reaction Al(CH3CH(CH2)CH3)2(CH3O)* → Al(CH3CH(CH2)CH3)2* + CH3O* on Al-terminated Al3Ta(110) by optB88-vdW//rev-vdW-DF2 (remark: this method puts whole depositions too far uphill; a bond is so stretched that an adsorbate may be little more than its pieces) -> ΔrE for separately adsorbed species 0.63 eV